Computed values

At the DFT (LDA) level, a neutral Cu interstitial defect (Cu_i) in rhombohedral antimony selenide (Sb-rich limit, 35-atom supercell) (remark: doubtful) shows an energy of formation of 0.95 eV. According to SevenNet-0+D3(BJ) (machine-learned potential), a neutral Te self-interstitial (Te_i) in rhombohedral Sb2SSeTe [R3m] (vs. pure elements, 35 atoms/cell) has an energy of formation of 1.33 eV. At the r2SCAN+SOC level, a neutral W-site vacancy (VW) (site 1 of 2) in trigonal tantalum tungsten molybdenum nitride (TaW2Mo2N5) [P3m1] (vs. pure elements, 40 atoms/cell) (remark: doubtful: it includes the strain energy of another functional's geometry) shows an energy of formation of -1.77 eV. According to revPBE+D3, a neutral P vacancy in Al3PAs2 [P3m1] (54-atom cell, from the pure elements) (remark: doubtful: it includes the strain energy of another functional's geometry) has an energy of formation of 4.43 eV. At the PBE+D2 level, a neutral O interstitial in CaF2 [Fm-3m] (24-atom cell, Ca-rich) (remark: doubtful: it includes the strain energy of another functional's geometry) shows an energy of formation of 3.15 eV. At the MACE-MPA-0 (machine-learned potential) level, a neutral In-site vacancy (VIn) in rhombohedral ordered In0.5Ga0.5Te [R-3m] (vs. pure elements, 28 atoms/cell) shows an energy of formation of 0.67 eV. At the SevenNet-l3i5 (machine-learned potential) level, a neutral Te self-interstitial (Te_i) in monoclinic gold silver telluride (AuAgTe4) [P2/c] (vs. pure elements, 24 atoms/cell) shows an energy of formation of 0.90 eV. According to SevenNet-0 (machine-learned potential), a neutral O interstitial defect (O_i) in β-germanium nitride [P63/m] (Ge-rich limit, 28-atom supercell) has an energy of formation of 1.60 eV. According to SCAN, a neutral N-site vacancy (VN) in tetragonal AlBN2 [P-4m2] (vs. pure elements, 32 atoms/cell) (remark: doubtful: it includes the strain energy of another functional's geometry) has an energy of formation of 4.63 eV. According to DFT-PBEsol, a neutral Au antisite on the Li site (AuLi) (next to 3 As, 4 Au, 3 Ga and 4 Li) in rhombohedral lithium gold gallium arsenide (Li4Au2GaAs) [R3m] (vs. pure elements, 32 atoms/cell) has an energy of formation of 0.86 eV. According to SCAN, a neutral Ge-site vacancy (VGe) (site 3 of 3) in monoclinic ordered Ge0.25Si0.75 [Pm] (Ge-rich limit, 24-atom supercell) (remark: doubtful: it includes the strain energy of another functional's geometry) has an energy of formation of 3.43 eV. According to SevenNet-0 (machine-learned potential), a neutral In-site vacancy (VIn) (6-fold site) in trigonal zinc indium sulfide (Zn3In2S6) [P3m1] (vs. pure elements, 33 atoms/cell) (remark: doubtful: it includes the strain energy of another functional's geometry) has an energy of formation of 4.00 eV. At the r2SCAN+D3(BJ)-ATM level, a neutral W-site vacancy (VW) (site 1 of 2) in orthorhombic ordered Mo0.25W0.75S2 [Imm2] (vs. pure elements, 24 atoms/cell) (remark: doubtful: it includes the strain energy of another functional's geometry) shows an energy of formation of 6.84 eV. According to MACE-MPA-0+D3(BJ) (machine-learned potential), a neutral Ga antisite on the Te site (GaTe) (site 1 of 3) in trigonal ordered GaTe0.75Se0.25 [P3m1] (+2.25% biaxial (0001) strain, 32-atom supercell, elemental reference states) has an energy of formation of 1.79 eV. At the PET-OMAD-S (machine-learned potential) level, a neutral Ca antisite on the Ir site (CaIr) in rhombohedral strontium calcium iridium oxide (SrCaIr3O8) [R3m] (vs. pure elements, 26 atoms/cell) shows an energy of formation of -4.50 eV. At the DFT-PBE level, a neutral Cd-site vacancy (VCd) (next to 2 S and 2 Se) in triclinic ordered Cd0.75Zn0.25S0.5Se0.5 [P1] (vs. pure elements, 32 atoms/cell) shows an energy of formation of 3.48 eV.